| crystal | system | functional | remark | initial-state Zr 3d BE shift due to the defect for the atom with the lower of 2 distinct values 2.0 Å from its center [eV] | initial-state Zr 3d core-level shift (CLS) in binding energy due to the defect for a single atom at 2.0 Å from its centre (higher in value of 2 inequivalent sites there) [eV] | initial-state O 1s core-level shift (CLS) in binding energy due to the defect for a single atom at 2.3 Å from its centre (3rd highest in value of 3 inequivalent sites there) [eV] | change in O 1s binding energy on introducing the defect (initial-state model, single-atom value, 2nd highest among 3 kinds of site 2.3 Å from the defect centre) [eV] | initial-state O 1s core-level shift (CLS) in binding energy due to the defect for a single atom at 2.3 Å from its centre (highest in value of 3 inequivalent sites there) [eV] | initial-state shift in the 1s binding energy of one oxygen atom caused by the defect centered 2.4 Å away [eV] |
|---|---|---|---|---|---|---|---|---|---|
| amorphous Al2O3 with an amorphous ZrO2 overlayer | interstitial H (charge -1; 5.2 Å into the amorphous ZrO2 from the interface; nearest its centre are H at 0.0 Å, Zr at 2.0 Å and Zr at 2.0 Å) in a stack | PBEsol on HSE06 geometries | atoms' shifts narrowly missed their lab check; one small model of the interface; includes a wider rearrangement of the stack | -0.29 | -0.15 | -0.22 | -0.06 | 0.06 | -0.14 |